{"compound": "orthorhombic SO2", "space_group": "Aea2", "system": "+2% uniaxial strain along [010], other dimensions held", "method": "r2SCAN+D3(BJ)", "effective mass of electrons [mₑ]": 2.49}